Simulation summary

BaPbRhGe2 [Fmm2] by PET-OMat-S (machine-learned potential) → compression modulus 64 GPa
Ru2BiPb3 [C2/m] by PET-MAD-S 1.6 (machine-learned potential) (remark: doubtful) → compression modulus 76 GPa
Zn3HgSe2Te2 [Cm] by Stillinger-Weber (force field) → compression modulus 62 GPa
TiCo3Ni5 [Imm2] by SevenNet-0 (machine-learned potential) → compression modulus 177 GPa
F₉MnTi₂ [P-3m1] by DFT (PBEsol) → compression modulus 90 GPa
Pb₄S₃Se [Pmmn] by PET-OMat-S (machine-learned potential) → compression modulus 48 GPa
RuCo2GeSi2 [P4mm] by PET-OMat-S (machine-learned potential) → compression modulus 176 GPa
NaAgAl2Se4 [I-4] by DFT (r2SCAN) → compression modulus 46 GPa
ZrTi2MoZn2 [Cmmm] by hybrid DFT (HSE06) → compression modulus 123 GPa
Fr₃IO [P6₃/mmc] by PET-MAD-S 1.6 (machine-learned potential) → compression modulus 9 GPa
V2CdBr6 [C2/m] by SevenNet-l3i5+D3(BJ) (machine-learned potential) (remark: not the ground state) → compression modulus 21 GPa
Co₂NiPd [I-4m2] by DFT (PBEsol) → compression modulus 222 GPa